formula	space group	system	method	result
Ti$_{4}$Mn$_{3}$Fe	No. 123	+3% biaxial strain in the (100) plane, other dimensions held	r²SCAN-L	density of states within about 0.2 eV of the Fermi level 1.090 states/eV per atom
Nb$_{3}$WMo$_{4}$	No. 123	-	DFT-LDA	volume 15.8 Å³/atom